Q: What does HSE give for the (001) surface of GeSiN2O [P21] (14.4 Å film)?
A: The theoretical band gap is 4.25 eV.

Q: What does HSE06@PBE give for an atomically thin sheet of BiSbTe₂Se [R3m] (3 ML)?
A: The theoretical band gap is 0.39 eV.